r²SCAN gives amorphous Ga$_2$Sn$_2$O$_7$ on top of 4H-SiC (remark: a learned potential made the glass) an insulator density of 5.742 g/cm³ and an optical permittivity of the dielectric of 3.838.
r2SCAN+rVV10 gives Ni(100) [Fm-3m] with a ZrO$_2$(001) [P4$_2$/nmc] overlayer (remark: this method missed its lab check) an out-of-plane static dielectric constant of the film of 17.5.
r2SCAN+rVV10 with HSE06 band edges gives an AlAs(110) [F-43m]/Ge(110) [Fd-3m] heterostructure, coincidence cell 2 (remark: this method missed its lab check) a hole barrier from AlAs into Ge of -1.23 eV and an electron barrier from Ge into AlAs of 0.08 eV. When the interface of Ge with AlAs is measured, the valence band offset is 0.95 eV (in size, photoemission) and the conduction band offset is 0.67 eV (in size, average, amorphous or crystalline Ge on AlAs and AlAs on Ge(100), photoemission).
r²SCAN predicts that the ZrPt$_3$/ZnO(000-1) contact has an interfacial energy σ of -0.10 J m⁻².
r2SCAN+rVV10 predicts that Fd-3m C(111) on Im-3m W(111) (remark: an idealized interface; this method failed its lab check) has a relaxed-ion A/C of the interface of -5.3 m²/F and a relaxed-ion EOT penalty of -1.8 Å.
r2SCAN+rVV10 gives Fm-3m TaN(100) on F-43m InSb(100) a shortest distance across the interface of 2.92 Å and an interface dipole potential of -1.09 eV.
HSE06 gives a MgGeP$_2$(110) [I-42d]/AgAlSe$_2$(110) [I-42d] heterostructure, coincidence cell 2 (remark: this method missed its lab check) a hole barrier from MgGeP$_2$ into AgAlSe$_2$ of 0.35 eV and an electron barrier from AgAlSe$_2$ into MgGeP$_2$ of 0.12 eV.
r2SCAN+rVV10 predicts that R-3m Y2C(0001) on P63/mmc BaAgSb(0001) has a shortest distance across the interface of 4.02 Å and an interface dipole potential of 2.43 eV.
a dielectric-dependent hybrid with spin–orbit coupling predicts that SrHfO3/PbZr0.75Hf0.25O3 on PbZr0.75Hf0.25O3(001) has a hole barrier from SrHfO$_3$ into PbZr$_{0.75}$Hf$_{0.25}$O$_3$ of -1.236 eV, a calculated energy gap of SrHfO$_3$ of 6.388 eV and a calculated energy gap of PbZr$_{0.75}$Hf$_{0.25}$O$_3$ of 3.499 eV.
r2SCAN+rVV10 with HSE06 band edges predicts that a PrBr$_3$(10-10) [P6$_3$/m]/WSe$_2$(0001) [P6$_3$/mmc] heterostructure (remark: 4f levels left out) has a hole barrier from PrBr$_3$ into WSe$_2$ of -2.60 eV and an electron barrier from WSe$_2$ into PrBr$_3$ of 0.30 eV.
r²SCAN gives PtSi(110)/Si(111) interface with Sn substituted for Si (1.3×10¹⁴ per cm²) (remark: an idealized interface; this method failed its lab check) a segregation energy relative to bulk silicon of -0.91 eV, a bulk-to-interface segregation energy ΔE$_{seg}$ (PtSi bulk reference) of -1.16 eV, a partition energy ΔE$_{part}$ (PtSi − Si) of 0.25 eV and a dopant-induced shift of the electron Schottky barrier of -0.03 eV.
r2SCAN+rVV10 with HSE06 band edges gives 1L SnSe in contact with Cu(110) (remark: the sheet didn't stay whole; this method failed a lab check: a barrier's change between two contacts, against spectra) an n-type Schottky barrier height of 0.523 eV and a p-type Schottky barrier height of 1.022 eV.
r2SCAN+rVV10 with HSE06 band edges gives a MoS$_2$(0001) [P6$_3$/mmc]/BaSiN$_2$(010) [Cmce] heterostructure a hole barrier from MoS$_2$ into BaSiN$_2$ of -0.59 eV and an electron barrier from BaSiN$_2$ into MoS$_2$ of -3.28 eV.
r²SCAN predicts that largely disordered AlCa on top of amorphous ZrO$_2$, with 2 interfacial O atoms per nm² (remark: a learned potential made the glass; this method failed its lab check) has a Φ$_m$,eff of 3.509 eV.
r2SCAN with HSE06 band edges gives largely disordered VZr on top of amorphous ZrO$_2$, with 4.5 interfacial O atoms per nm² (remark: a learned potential made the glass; doubtful) a p-type Schottky barrier height of 4.358 eV.
HSE06 predicts that Mo substituting for Ni at the type-B NiSi$_2$(111)/Si(111) interface (1.95×10¹⁴ per cm²) (remark: another sort of site lies lower; a nearly equal site gives another shift; a lone dopant may differ; an idealized interface; the same calculation in r2SCAN failed its lab check) has a bulk-to-interface segregation energy ΔE$_{seg}$ (NiSi$_2$ bulk reference) of 0.87 eV and a dopant-induced shift of the electron Schottky barrier of -0.59 eV.
r2SCAN+rVV10 with HSE06 band edges gives Pb(001) bonded to AlN(10−10) an n-type Schottky barrier height of 2.88 eV.
r2SCAN+rVV10 with HSE06 band edges gives ScPO$_4$(110) [I4$_1$/amd] covered by Al(111) [Fm-3m] (remark: this method failed a lab check: a barrier's change between two metals on one substrate) an n-type Schottky barrier height of 1.41 eV and a p-type Schottky barrier height of 5.29 eV.
r²SCAN predicts that Nb on ZnSe(001) has an interfacial energy σ of 0.32 J m⁻².
r2SCAN with HSE06 band edges gives Ti$_3$Pb on top of amorphous ZrO$_2$ (remark: a learned potential made the glass; doubtful) a p-type Schottky barrier height of 4.152 eV.
r2SCAN with hybrid band edges gives amorphous Al$_{0.8}$Ti$_{0.2}$O$_{1.6}$ on top of GaN (remark: a learned potential made the glass) a hole barrier from GaN into Al$_{0.8}$Ti$_{0.2}$O$_{1.6}$ of 1.333 eV.
r2SCAN+rVV10 with HSE06 band edges predicts that Fm-3m HfO2(110) on Pnma Sr3GeO(100) has a hole barrier from HfO$_2$ into Sr$_3$GeO of -4.45 eV and an electron barrier from Sr$_3$GeO into HfO$_2$ of 0.33 eV.
r2SCAN+rVV10 gives CdTe(110) [F-43m] with a Fe$_4$N(110) [Pm-3m] overlayer (remark: this method failed a lab check: work of separation) a work of separation of 1.77 J m⁻².
r²SCAN predicts that crystalline MoZr on amorphous ZrO2 with 4.5 O/nm² between them (remark: a learned potential made the glass; this method failed its lab check) has a Φ$_m$,eff of 3.882 eV.
r2SCAN+rVV10 predicts that In$_4$Se$_3$(010) [Pnnm] with an YSi$_2$(10-10) [P6/mmm] overlayer has a shortest distance across the interface of 2.94 Å and an interface dipole potential of 0.01 eV.
r2SCAN+rVV10 with HSE06 band edges predicts that GdGaO$_3$(110) [Pnma] covered by TiSb$_2$(112) [I4/mcm] (remark: this method failed a lab check: a barrier's change between two metals on one substrate; 4f levels left out) has an n-type Schottky barrier height of 1.83 eV and a p-type Schottky barrier height of 3.99 eV.
r2SCAN+rVV10 predicts that NbRuSb(100) [F-43m] with a Li$_3$TaO$_4$(001) [C2/c] overlayer has a work of separation of 1.11 J m⁻², a shortest distance across the interface of 2.06 Å and an interface dipole potential of 0.17 eV.
r2SCAN+rVV10 with HSE06 band edges predicts that a Si(100) [Fd-3m]/RbBr(100) [Fm-3m] heterostructure has a hole barrier from Si into RbBr of 2.39 eV and an electron barrier from RbBr into Si of -1.85 eV.
r²SCAN gives interfacial H interstitial in the abrupt model of SiO$_2$ on Si(110) (0.8×10¹⁴ per cm²) (remark: another sort of site lies lower; a nearly equal site gives another shift; an idealized interface; this method failed its lab check) a segregation energy relative to bulk silicon of -0.28 eV.
r2SCAN+rVV10 gives P63/mmc Ru(0001) on P42/mnm GeO2(100) (remark: this method failed a lab check: work of separation) a work of separation of 1.54 J m⁻².
r2SCAN+rVV10 predicts that ZrO$_2$(110) [Fm-3m] with an InP(110) [F-43m] overlayer has a work of separation of 0.78 J m⁻², a shortest distance across the interface of 2.08 Å and an interface dipole potential of 1.74 eV.
r2SCAN+rVV10 gives I4/m Ti5Te4(100) on I41/amd BaCu2O2(100) (remark: this method failed a lab check: work of separation) a work of separation of 0.73 J m⁻².